{"formula": "Ca2SnS4", "sg": "Pnma", "case": "(001) surface", "xc": "r²SCAN", "surface energy [J/m²]": 0.6}
{"formula": "monoclinic Ti₄C₂O (100) surface", "sg": "C2/m, #12", "xc": "r²SCAN", "surface energy [J/m²]": 2.0}
{"formula": "orthorhombic TaTi₂B₄ (001) surface", "sg": "Imm2, #44", "xc": "r²SCAN", "surface energy [J/m²]": 3.3}
{"formula": "rhombohedral Al₂Mo₃W₃ (01-11) surface", "sg": "R32, #155", "xc": "r²SCAN", "surface energy [J/m²]": 3.3}
{"formula": "trigonal TlFeCO₆Se (10-10) surface", "sg": "P31c, #159", "xc": "r2SCAN+U+rVV10", "surface energy [J/m²]": 0.6}
{"formula": "rhombohedral strontium thorate (11-26) surface", "sg": "R3c, #161", "xc": "r²SCAN", "surface energy [J/m²]": 1.2}
{"formula": "tetragonal Sn₂Pd (111) surface", "sg": "P4/mbm, #127", "xc": "r²SCAN", "surface energy [J/m²]": 0.6}
{"formula": "Np4Zr5C5N4", "sg": "I4/mmm", "case": "(110) surface", "xc": "r²SCAN", "surface energy [J/m²]": 1.1}
{"formula": "monoclinic HfMgNa₂Te₄ (111) surface", "sg": "P2/m, #10", "xc": "r2SCAN+rVV10", "surface energy [J/m²]": 0.3}
{"formula": "Ti2RuCu", "sg": "P4/mmm", "case": "(311) surface", "xc": "r²SCAN", "surface energy [J/m²]": 2.3}
{"formula": "orthorhombic AgLi₂As (111) surface", "sg": "Cmcm, #63", "xc": "r2SCAN+rVV10", "surface energy [J/m²]": 0.7}
{"formula": "orthorhombic ZnSc₄HfAs₆O₂₄ (100) surface", "sg": "Imm2, #44", "xc": "r²SCAN", "surface energy [J/m²]": 0.7}